Calculated properties

Within r2SCAN meta-GGA, Mg2NiRh (space group Fm-3m) is found to have a Drude plasma frequency of 5.59 eV, a √⟨v_F²⟩ of 6.17 ×10⁵ m/s and a figure of merit ρ0λ of 11.0 ×10⁻¹⁶ Ω m².
Tl3RhPa2Se6 (space group C2/m) was studied in r2SCAN+rVV10, where its Drude plasma frequency equals 1.57 eV, its √⟨v_F²⟩ equals 2.56 ×10⁵ m/s, its figure of merit ρ0λ equals 55.2 ×10⁻¹⁶ Ω m², its lowest plasma frequency ωp equals 1.04 eV, its maximum plasma frequency equals 2.16 eV and its resistivity scaling figure of merit ρλ for the best axis equals 29.9 ×10⁻¹⁶ Ω m².
Within r2SCAN meta-GGA, Ti4Sb (space group Imma, no. 74) is found to have a Drude plasma frequency of 1.99 eV, a √⟨v_F²⟩ of 1.85 ×10⁵ m/s, a figure of merit ρ0λ of 25.9 ×10⁻¹⁶ Ω m², a lowest plasma frequency ωp of 1.86 eV, a maximum plasma frequency of 2.08 eV and a resistivity scaling figure of merit ρλ for the best axis of 25.1 ×10⁻¹⁶ Ω m².
Within r2SCAN meta-GGA, Zr6Os7Al16 (space group Fm-3m, no. 225) is found to have a Drude plasma frequency of 2.02 eV, a √⟨v_F²⟩ of 2.03 ×10⁵ m/s and a figure of merit ρ0λ of 28.8 ×10⁻¹⁶ Ω m².
MgPd2Bi (space group P4/mmm, no. 123) was studied in r2SCAN meta-GGA, where its Drude plasma frequency equals 5.45 eV, its √⟨v_F²⟩ equals 7.70 ×10⁵ m/s, its figure of merit ρ0λ equals 13.5 ×10⁻¹⁶ Ω m², its lowest plasma frequency ωp equals 5.07 eV, its maximum plasma frequency equals 5.63 eV and its resistivity scaling figure of merit ρλ for the best axis equals 13.1 ×10⁻¹⁶ Ω m².
MnCl6F2 (space group C2/m) was studied in r2SCAN+rVV10, where its Drude plasma frequency equals 1.90 eV, its √⟨v_F²⟩ equals 2.68 ×10⁵ m/s, its figure of merit ρ0λ equals 42.5 ×10⁻¹⁶ Ω m², its lowest plasma frequency ωp equals 0.20 eV, its maximum plasma frequency equals 3.20 eV and its resistivity scaling figure of merit ρλ for the best axis equals 15.5 ×10⁻¹⁶ Ω m².
Ba3Pd8Au (space group R3m, no. 160) was studied in r2SCAN meta-GGA, where its Drude plasma frequency equals 2.88 eV, its √⟨v_F²⟩ equals 3.27 ×10⁵ m/s, its figure of merit ρ0λ equals 20.0 ×10⁻¹⁶ Ω m², its lowest plasma frequency ωp equals 2.70 eV, its maximum plasma frequency equals 2.96 eV and its resistivity scaling figure of merit ρλ for the best axis equals 19.1 ×10⁻¹⁶ Ω m².
Within r2SCAN meta-GGA, ZnMn4N3 (space group P63/mmc, no. 194) is found to have a Drude plasma frequency of 2.46 eV, a √⟨v_F²⟩ of 2.94 ×10⁵ m/s, a figure of merit ρ0λ of 26.2 ×10⁻¹⁶ Ω m², a lowest plasma frequency ωp of 1.83 eV, a maximum plasma frequency of 2.72 eV and a resistivity scaling figure of merit ρλ for the best axis of 22.2 ×10⁻¹⁶ Ω m².
Within r2SCAN+rVV10, Sr3Bi4 (space group Cmcm, no. 63) is found to have a Drude plasma frequency of 1.53 eV, a √⟨v_F²⟩ of 3.45 ×10⁵ m/s, a figure of merit ρ0λ of 77.9 ×10⁻¹⁶ Ω m², a lowest plasma frequency ωp of 1.15 eV, a maximum plasma frequency of 1.71 eV and a resistivity scaling figure of merit ρλ for the best axis of 65.1 ×10⁻¹⁶ Ω m².
Within r2SCAN meta-GGA, La9In3C2 (space group P-3m1, no. 164) is found to have a Drude plasma frequency of 2.12 eV, a √⟨v_F²⟩ of 3.12 ×10⁵ m/s, a figure of merit ρ0λ of 36.7 ×10⁻¹⁶ Ω m², a lowest plasma frequency ωp of 1.93 eV, a maximum plasma frequency of 2.21 eV and a resistivity scaling figure of merit ρλ for the best axis of 33.8 ×10⁻¹⁶ Ω m².
Within r2SCAN meta-GGA, Ti4Pd2Pt3 (space group C2/m) is found to have a Drude plasma frequency of 2.29 eV, a √⟨v_F²⟩ of 2.36 ×10⁵ m/s, a figure of merit ρ0λ of 24.9 ×10⁻¹⁶ Ω m², a lowest plasma frequency ωp of 1.91 eV, a maximum plasma frequency of 2.58 eV and a resistivity scaling figure of merit ρλ for the best axis of 19.4 ×10⁻¹⁶ Ω m².
Within r2SCAN+rVV10, Sc5Te8 (space group C2/m) is found to have a Drude plasma frequency of 2.22 eV, a √⟨v_F²⟩ of 4.46 ×10⁵ m/s, a figure of merit ρ0λ of 47.2 ×10⁻¹⁶ Ω m², a lowest plasma frequency ωp of 1.75 eV, a maximum plasma frequency of 2.44 eV and a resistivity scaling figure of merit ρλ for the best axis of 38.7 ×10⁻¹⁶ Ω m².
Within r2SCAN meta-GGA, Pd6Ag2BAs (space group R-3, no. 148) is found to have a Drude plasma frequency of 3.21 eV, a √⟨v_F²⟩ of 4.88 ×10⁵ m/s, a figure of merit ρ0λ of 24.8 ×10⁻¹⁶ Ω m², a lowest plasma frequency ωp of 3.04 eV, a maximum plasma frequency of 3.29 eV and a resistivity scaling figure of merit ρλ for the best axis of 24.3 ×10⁻¹⁶ Ω m².
NbPt5Zn (space group P4/mmm) was studied in r2SCAN meta-GGA, where its Drude plasma frequency equals 3.86 eV, its √⟨v_F²⟩ equals 5.13 ×10⁵ m/s, its figure of merit ρ0λ equals 19.9 ×10⁻¹⁶ Ω m², its lowest plasma frequency ωp equals 2.49 eV, its maximum plasma frequency equals 4.38 eV and its resistivity scaling figure of merit ρλ for the best axis equals 15.4 ×10⁻¹⁶ Ω m².
BaPt2Zn4 (space group P42/mnm, no. 136) was studied in r2SCAN meta-GGA, where its Drude plasma frequency equals 4.81 eV, its √⟨v_F²⟩ equals 7.84 ×10⁵ m/s, its figure of merit ρ0λ equals 17.5 ×10⁻¹⁶ Ω m², its lowest plasma frequency ωp equals 4.11 eV, its maximum plasma frequency equals 5.97 eV and its resistivity scaling figure of merit ρλ for the best axis equals 11.9 ×10⁻¹⁶ Ω m².
YZr (space group Pbcm, no. 57) was studied in r2SCAN meta-GGA, where its Drude plasma frequency equals 2.47 eV, its √⟨v_F²⟩ equals 2.82 ×10⁵ m/s, its figure of merit ρ0λ equals 24.0 ×10⁻¹⁶ Ω m², its lowest plasma frequency ωp equals 2.21 eV, its maximum plasma frequency equals 2.61 eV and its resistivity scaling figure of merit ρλ for the best axis equals 21.1 ×10⁻¹⁶ Ω m².